harmonic transition-state theory on RPBE//rev-vdW-DF2 run on SiFI2(ads) → SiI2(ads) + F(ads) on Si-terminated NiSi2(111) (remark: a reactant or product has no intact minimum) finished: log₁₀ of the forward rate constant kf (s⁻¹) at 200 °C = 1.3, log₁₀ of the forward rate constant kf (s⁻¹) at 300 °C = 3.3, log₁₀ of the forward rate constant kf (s⁻¹) at 400 °C = 4.7
RPBE ΔSCF on r²SCAN+rVV10 geometries run on clean Mo(110), C atom (bonded to O and Mo, and to 3 Mo of the surface; C-O 1.36 Å, C-Mo 2.51 Å, C-surface Mo 2.02 to 2.28 Å; one of 2 alike) of intact adsorbed Mo(CO)6, adsorbed at a surface density of 0.89 × 10¹⁴ per cm² (remark: its lab check passed, but had no case like this; partly dissociated, with a bond stretched by over 18%) finished: BE(C 1s) relative to the Fermi edge with single-line experimental calibration = 284.31 eV
HSE06 on r²SCAN geometries run on Ga-Zn-O in the amorphous phase (Ga:Zn at. ratio 1:1), Zn atom (bonded to 4 O; 2.49 Å from the defect) at interstitial H (charge +1; as a hydroxyl; nearest metals Zn at 2.3 Å, Zn at 2.4 Å, Zn at 2.5 Å, Zn at 2.8 Å and Zn at 3.2 Å) (remark: such values missed their lab check; a learned potential made the glass) finished: ⁶⁷Zn quadrupole coupling C_Q (eQV_zz/h) = -8.1 MHz
r²SCAN run on amorphous InGaZnO4, 12 O atoms (those within 4 Å of the defect) at an O vacancy (charge 0; the missing O was bonded to 3 In and 1 Ga; nearest metals In at 1.7 Å, In at 2.2 Å, Ga at 2.2 Å, In at 2.3 Å and Ga at 3.5 Å) (remark: not checked against measurements; a learned potential made the glass; it may ionize in a larger cell) finished: mean initial-state ΔEB(O 1s) relative to the same atoms with no defect = 0.11 eV